Calculated properties

crystal, symmetry, method, Rashba coefficient of the conduction edge in r2SCAN [eV Å], share of the conduction edge's spins on one axis in r2SCAN [%], overall share of the conduction edge's spins on one axis in r2SCAN [%], valley splitting of the valence edge in r2SCAN [meV]
K2TlBiCl6, Pc, r2SCAN with spin-orbit coupling, 0.17, 74, 69, 0.000